First-principles data

Calculations on SnMn$_2$ZnO$_6$ in No. 146 (ferromagnetic configuration) with r2SCAN+rVV10 yield a net magnetic moment μ of 0.80 μB per atom.
With BLYP, we obtain for FePtAs6 in C2/m a calculated electronic band gap of 0.00 eV.
With DFT-PBEsol, we obtain for orthorhombic indium tungstate (biaxial ε$_∥$ = +1.5%, (001) plane) (remark: without LO-TO splitting) a highest phonon wavenumber at q = 0 (without LO–TO splitting) of 1011 cm^-1.
Calculations on PdK$_2$S$_2$ in No. 71 with DFT-PBEsol yield an E$_{form}$ of -0.94 eV per atom.
With DFT-PBEsol, we obtain for GdCoPbSi2 in Aem2 a D$_{calc}$ of 8.590 g/cm³, a mean nearest-neighbour distance of 2.406 Å, a unit-cell edge length a of 6.288 Å, a unit-cell edge length b of 6.091 Å and a lattice constant c of 9.681 Å.
Calculations on Sn$_4$CuAuNi$_2$ in No. 164 with PBEsol+DMFT yield a highest long-lived on-site d-electron moment in the paramagnetic (PM) phase of 0.057 μ_B, an instantaneous d-shell moment (maximum over sites) of 0.951 μ_B and a ratio of the quasiparticle effective mass to the band mass of 1.117.
With MACE-MPA-0 (machine-learned potential), we obtain for rocksalt niobium(IV) carbide in No. 225 ((110) plane strained biaxially by +1.6%, remaining dimensions unchanged) a strain energy of 13.46 meV per atom and an average in-plane normal stress (+ tensile, − compressive) of 11.30 GPa.
With DD-RSH-CAM, we obtain for Sc2Si4O11 in P-1 (at 1.5 GPa) a calculated smallest valence-to-conduction band gap at the same k-point of 8.587 eV.